bcc-W(110)/Si/bcc-W(110) with an interfacial Si areal density of 7 nm⁻², listed from the bottom up, close-packed rows parallel | DFT (r2SCAN) (remark: an idealized interface; a lower structure may exist) | average net charge of the interlayer's silicon atoms from Bader partitioning: -0.39 e | nearest-neighbour Si–W spacing (minimum): 2.59 Å